Calculated properties

## reorganized form of the bare monoclinic HfO₂ (001) facet after HBr adsorption to a coverage of 11.4 nm⁻², simulation cell with a 1.05 nm² cross-section parallel to the surface
r²SCAN+rVV10 results
remark: a rebuilt layer, which a real surface needn't reach
mean H-O bond length (added H bonded to 1 O): 0.977 Å